DFT results

the dissociation step *CCHCHCHCHC → *CHCHCHC + *CHC on the (110) facet of Mo was studied in rev-vdW-DF2, where its r‡(C–C), breaking bond equals 1.91 Å, its magnitude of the imaginary vibrational wavenumber at the saddle point, slab kept rigid equals 350 cm^-1, its net QTAIM charge on the adsorbate in the transition state equals -2.72 e and its ΔE_ZPE‡ for the forward reaction equals -0.09 eV.
The reaction Et2S → C4H9S* + H* (by C-H scission, with the H going to the surface's N; Et2S = diethyl sulfide) on bare TiN(100) (1.16 nm² cell) was studied in RPBE//r2SCAN+rVV10 (remark: r2SCAN+rVV10 missed its lab check on barriers), where its barrier height measured from the adsorbed state equals 1.54 eV and its transition-state energy relative to the separated reactants equals 1.59 eV.
Within r2SCAN with semicore states, the 84 O atoms in amorphous In-Ga-Zn oxide (In:Ga:Zn = 1:1:4) (defect-free, quenched sample 4) (remark: such values missed their lab check; a learned potential made the glass) is found to have a mean absolute ¹⁷O NQCC (C_Q) over all O nuclei of 3.07 MHz, a site-averaged magnitude of the ¹⁷O NMR quadrupolar coupling C_Q (23 sites with 3 metal atoms in the first coordination shell) of 4.62 MHz and a site-averaged magnitude of the ¹⁷O NMR quadrupolar coupling C_Q (61 sites with 4 metal atoms in the first coordination shell) of 2.48 MHz.
Within ωB97M-V//ωB97X-D3(BJ), the gas-phase dissociative ionization e⁻ + SMe → H2CS⁺ + H + 2 e⁻ (parent molecule: methanethiyl radical) (remark: not checked against measurements) is found to have a 0 K thermochemical limit for the reaction of 11.49 eV.
A C atom (in CH3; bonded to 3 H, and to Al of the surface) of reacted GaMe3 (split into C2H6Ga (on Al) and CH3 (on Al)) on bare Al(111) (coverage 0.91 per nm²) was studied in r2SCAN ΔSCF on r2SCAN+rVV10 geometries (remark: not checked against measurements; other products may be lower), where its C 1s XPS chemical shift vs. gas-phase Ga(CH3)3 (C bonded to 3 H and Ga) after adding the surface's pre-adsorption work function equals -2.45 eV, its initial-state part of the C 1s shift (relative to C bonded to 3 H and Ga in gaseous GaMe3, after adding the adsorbate-free surface's work function) equals -0.04 eV and its final-state (screening) part of the C 1s shift (relative to C bonded to 3 H and Ga in gaseous GaMe3, after adding the adsorbate-free surface's work function) equals -2.41 eV.
Within hybrid DFT (HSE06), a Ti_Ga center in β-gallium(III) oxide [C2/m] (octahedrally coordinated Ga site, q = +1) is found to have a Ti self-force constant along the softest principal axis of 19.4 eV/Å², a Ti self-force constant in the principal direction of intermediate stiffness of 22.3 eV/Å² and an on-site force constant of Ti along the stiffest direction of 26.1 eV/Å².
Within PBEsol + Boltzmann transport with a constant mean free path, orthorhombic ZrPt [Cmcm] (after r2SCAN structural relaxation, unit cell with a < c < b) (remark: not checked against measurements; the lattice has imaginary phonons at 295 K in one or more functionals) is found to have a Δρ⊥/ρ0 (orbital, averaged over three axes, Bλ = 100 T·nm) of 1.8 %, a Δρ⊥/ρ0 (orbital, averaged over three axes, Bλ = 1000 T·nm) of 38 %, a longitudinal Lorentz-force magnetoresistance Δρ/ρ0 (three-axis mean, B × mean free path = 100 T nm) of 0.78 % and a longitudinal Lorentz-force magnetoresistance Δρ/ρ0 (three-axis mean, B × mean free path = 1000 T nm) of 14 %.
Within hybrid DFT (HSE06), F occupying the oxygen site in underdense a-InGaZnO4 (ρ = 5.24 g cm⁻³) (O site with Ga–O = 1.87 Å and In–O = 2.11, 2.15 Å before defect formation, EF = E_CBM, chemical potentials from ½F2 and ½O2) (remark: a learned potential made the glass; not checked against measurements; one site in one model) is found to have an energy required to form the defect in charge state +1 of -0.45 eV.